Computed values

cobalt magnesium aluminum silicide (Co$_{6}$Mg$_{3}$Al$_{2}$Si) [Immm, #71], at a pressure of 3 GPa
functional: DFT (PBEsol)
density of states within about 0.4 eV of the Fermi level: 0.639 states/eV per atom

As6 La5 Lu1 [C2/m]
functional: MS-PBEl
density of states within about 0.4 eV of the Fermi level: 0.114 states/eV per atom